Calculated properties

Task: estimate the PBEsol result for orthorhombic Nb1 P1 Se1 [Immm, no. 71] (uniaxially strained by +1% along [010]).
Answer: density of states within about 0.2 eV of the Fermi level 0.497 states/eV per atom, energy relative to the unstrained cell 1.389 meV/atom and uniaxial stress, positive in tension 2.360 GPa